DFT results

CuNi<sub>4</sub>Mn (space group P2<sub>1</sub>/m, #11) was studied in DFT-r2SCAN, where its modulus of the copper nuclear quadrupole coupling e²Qq/h equals 5.95 MHz and its highest ν<sub>NQR</sub>(Cu) equals 3.42 MHz.